r2SCAN predicts that an AuCu3/β-Ga2O3(100) Schottky junction has an interface energy of 1.58 J/m².

r2SCAN gives NiGe on In2AsP(110) an interface energy of 0.82 J/m².